DFT results

Compound & Symmetry & Functional & Mean separation ⟨d⟩ between tellurium and its 3 closest neighbors [Å] \\
\hline
Hf2 S1 Se4 Sn1 Te1 & P1 & rVV10 & 3.006 \\
Mo1 Se1 Te1 & Cm & r2SCAN+rVV10 & 2.712 \\
HfZrTiTe3S3 & P1 & r2SCAN+D3(BJ) & 2.864 \\
S2 Te4 W3 & P1 & r2SCAN+rVV10 & 2.729 \\